Calculated properties

* Mn3CoNi4 (space group P4/mmm, no. 123), ε_biax = -1.5% in the (001) plane: DFT (PBEsol) relative change in the (001) interplanar spacing 1.510 %
* Sc3AlN4 (space group R-3m, no. 166): DFT-LDA (remark: doubtful: the gap is so narrow that the bands may be crossed or inverted) calculated band gap 0.14 eV
* BiAsSb2S3Te3 (space group Pm), on the lattice of ScBiSb2S3Te3: HSE06+D3(BJ) calculated band gap 0.28 eV
* CaCrO2 (space group P4/mmm, no. 123): r2SCAN meta-GGA (remark: not the ground state; doubtful) degree of spin polarisation around EF 47.11 %
* Hf3ZrO8 (space group Amm2, no. 38), ε_biax = +1% in the (001) plane: r2SCAN meta-GGA cell length a 3.619 Å, unit-cell edge length b 7.236 Å, length of lattice vector c 10.37 Å, density 9.225 g/cm3, average nearest-neighbor distance 2.072 Å, distance from zirconium to the closest atom in its first coordination shell 2.079 Å
* Pd5ZnSb (space group P4/mmm, no. 123): r2SCAN meta-GGA (remark: doubtful) D(E) averaged from about 0.2 eV below to about 0.2 eV above EF 0.427 states/eV per atom
* T′-La2CuO4 (space group I4/mmm): PBEsol+DMFT max. long-lived d moment (PM state) 0.151 μB, maximum instantaneous local moment of a d shell 0.727 μB, quasiparticle mass renormalisation 1.449
* La2Ni3MnGa4 (space group P-4m2, no. 115): r2SCAN meta-GGA density 7.271 g/cm3, average nearest-neighbor distance 2.614 Å, cell length a 4.193 Å, length of lattice vector c 10.23 Å, average distance from the Ga site to its first coordination shell 2.482 Å
* In3Ga2BP6 (space group P3m1, no. 156): PET-OMAD-S (machine-learned potential) formation energy from the elements -0.10 eV/atom
* Cu2SnSb (space group P-6m2), on the lattice of Ni2SnSb: HSE06 hybrid DFT calculated band gap 0.00 eV
* Ba2SnZr3O9 (space group P4/mmm, no. 123): MACE-MPA-0 (machine-learned potential) formation energy from the elements -3.06 eV/atom
* Ca3PbSe4 (space group Imma, no. 74): HSE06 hybrid DFT average volume per atom 27.2 Å³/atom
* MnCo7 (space group Fm-3m, no. 225): PBEsol+DMFT max. long-lived d moment (PM state) 2.319 μB, maximum instantaneous local moment of a d shell 2.891 μB
* Mn2Co4SiGe (space group P4/mmm, no. 123), ε_biax = +1% in the (001) plane: r2SCAN meta-GGA magnetic moment 1.25 Bohr magnetons per atom
* PtNi6Cu (space group P4/mmm, no. 123): vdW-DF-cx D(E) averaged from about 0.2 eV below to about 0.2 eV above EF 1.428 states/eV per atom, degree of spin polarisation around EF -67.73 %, max. atomic spin moment ms 0.585 μB
* MnCr3Pt12 (space group Im-3m): MACE-MPA-0 (machine-learned potential) longitudinal sound velocity vl (polycrystalline) 4.641 km s⁻¹, transverse sound velocity vt of the polycrystalline aggregate 2.373 km s⁻¹, θD from the mean sound velocity 320.2 K
* Mn2GeBr6 (space group P-31m, no. 162), ordering with P-31m symmetry, 67% of pairs unlike: rev-vdW-DF2 max. atomic spin moment ms 4.389 μB
* Mo2NiCo (space group P4/mmm, no. 123): DFT (PBEsol) (remark: doubtful) incompressibility 272 GPa
* BiSb3S3Te3 (space group Imm2, no. 44), at a pressure of 2 GPa: MACE-MPA-0 (machine-learned potential) average volume per atom 27.5 Å³/atom
* Sr2PdCoSi2 (space group P-4m2, no. 115): DFT (PBEsol) D(E) averaged from about 0.2 eV below to about 0.2 eV above EF 0.640 states/eV per atom, degree of spin polarisation around EF 17.75 %, Hill shear modulus 22.06 GPa, Young's modulus E in the Hill approximation 51.83 GPa, second-order elastic constant C11 75.07 GPa, second-order elastic constant C12 -0.51 GPa
* Ca2CdO3 (space group P-3m1, no. 164), with the lattice vectors of Ca2MgO3: GW (G0W0@r²SCAN) calculated lowest direct bandgap 5.095 eV
* PtSn4 (space group Ccce, no. 68), +1.5% [010]/[001] shear strain: r2SCAN meta-GGA D(E) averaged from about 0.2 eV below to about 0.2 eV above EF 0.283 states/eV per atom, strain-induced change in total energy 0.493 meV atom⁻¹, shear stress σs 0.390 GPa
* Ta7Fe (space group Im-3m, no. 229): r2SCAN meta-GGA incompressibility 204 GPa
* Pb8S5Se3 (space group Cm, no. 8), ordering with Cm symmetry, 42% of pairs unlike: DFT-LDA calculated band gap 0.33 eV
* SrCu2O2 (space group I41/amd, no. 141): PET-OMAD-S (machine-learned potential) average volume per atom 14.3 Å³/atom
* Sc5Co4Si (space group P4/mmm, no. 123): mBEEF (remark: doubtful: it includes the strain energy of another functional's geometry) formation energy from the elements -0.44 eV/atom
* Cd5Se4Te (space group R3m, no. 160): GAM formation energy from the elements -0.50 eV/atom
* Ni3AuCu2 (space group P6/mmm, no. 191): PET-OMat-S (machine-learned potential) (remark: without LO-TO splitting) highest optical phonon frequency at Γ 292 1/cm
* C10H8N2 (space group P21/c, no. 14), +3% [001] uniaxial strain, lateral dimensions fixed: non-SCC DFTB+LJ (tight binding) calculated lowest direct bandgap 4.021 eV
* brookite titanium(IV) oxide (space group Pbca, no. 61), +2.25% [010]/[001] shear strain: r2SCAN meta-GGA hole effective mass mh* harmonically averaged over directions 1.520 m0, strain-induced change in total energy 1.678 meV atom⁻¹, shear stress σs 2.201 GPa [lab value: unstrained TiO2 (anatase, I41/amd): hole mass 0.8 m_e]
* W4NbMo5 (space group P4/mmm, no. 123): DFT (PBEsol) (remark: doubtful) D(E) averaged from about 0.2 eV below to about 0.2 eV above EF 0.610 states/eV per atom
* SmNiRuGe2 (space group I-4m2), at 4.5 GPa: HSE06 hybrid DFT magnetic moment 1.19 Bohr magnetons per atom